DFT results

* perovskite-type SrTiO3 in which tin replaces 7 of the titanium atoms in 8 formula units, single SQS cell clamped at its stress-free shape and volume, P-1 space group, pseudocubic setting with a ≤ b ≤ c, one domain, T = 0 K: DFT (LDA) (remark: the same calculation in r2SCAN+rVV10 missed its lab check; omits the quantum motion that keeps real SrTiO3 non-polar) mean static permittivity 20.2, static permittivity along a 20.8, static permittivity along b 20.3, static permittivity along c 19.5
* monoclinic P21/c Hf0.5Zr0.5O2 doped with 6.25% Si on the cation sites, epitaxially strained to the (001) plane of the polar phase at +3% biaxial strain, in its own lowest-energy orientation, single Hf15Zr15Si2O64 SQS: DFT (LDA) (remark: not checked against measurements) mean static permittivity (at fixed strain) 18.1, static permittivity normal to the film (at fixed strain, with its long axis in the film's plane and its twofold axis in the film's plane) 19.7, mean optical permittivity 5.01, lowest principal static permittivity (at fixed strain) 15.9, middle principal static permittivity (at fixed strain) 18.6, highest principal static permittivity (at fixed strain) 19.7
* Ga-substituted polar orthorhombic Hf0.5Zr0.5O2 with Ga on 6.25% of cation sites and 1.56% of the O sites vacant to compensate it, (111) film, in-plane biaxial strain -1%, a single quasi-random Hf15Zr15Ga2O63 configuration: r²SCAN+rVV10 (remark: not checked against measurements) mean static permittivity (at fixed strain) 25.1, static permittivity normal to the film (at fixed strain) 26.8, mean optical permittivity 4.84, static permittivity along the long axis a (at fixed strain) 19.8, static permittivity along b (at fixed strain) 24.9, static permittivity along the polar axis c (at fixed strain) 30.6
* Mg-substituted polar orthorhombic HfO2 with Mg on 3.12% of cation sites and 1.56% of the O sites vacant to compensate it, fully relaxed Hf31MgO63 supercell, one special quasi-random structure: r²SCAN+rVV10 mean static permittivity (at fixed strain) 20.7, static permittivity along the long axis a (at fixed strain) 18.4, static permittivity along b (at fixed strain) 22.1, static permittivity along the polar axis c (at fixed strain) 21.6